We ran r2SCAN+rVV10 on InS (R3m) and found that its vertical distance between the top and bottom atoms of a layer is 5.15 Å, its single-layer strain on separation from the parent crystal is -0.3 %, its layer-to-layer distance in the crystal is 8.12 Å and its shortest interatomic distance between layers is 3.73 Å.